compound & space group & case & method & remark & result \\
\hline
arsenic(III) chloride (AsCl₃) & R3̄, no. 148 & external pressure of 6 GPa & DFT-LDA & doubtful: it relaxed to a cell whose proportions differ from the given one's by over 8% & computed minimum direct energy gap 2.635 eV \\
IrNi₄ & Immm, no. 71 & - & PBEsol+DMFT & - & computed E_g 0.00 eV \\
CuNi5Sb2 & I4/mmm & - & DFT (r2SCAN) & - & computed E_g 0.00 eV \\
CdInAsS & R3m, no. 160 & - & SOGGA & - & lowest zone-center optical phonon frequency (negative if imaginary) 40.27 cm-1 \\
LiAgBa₂Te₂F₂ & P4̄m2, no. 115 & at the lattice parameters of LiAgPb₂Te₂F₂ & DD-r2SCANH & - & computed E_g 3.37 eV \\
Zr3S2Se2Te2 & P3m1 & P3m1 order with 16% unlike pairs & r2SCAN+D3(BJ) & - & average volume per atom 26.8 A^3/atom \\
Ag₄Zn₂TiGeSe₈ & C2, no. 5 & - & DFT (PBEsol) & doubtful & direction-averaged hole mass m_h (harmonic mean) 0.947 m_e \\
La2GaTe & Cmcm & - & PET-MAD-S 1.6 (machine-learned potential) & - & lowest zone-center optical phonon frequency (negative if imaginary) 29.94 cm-1 \\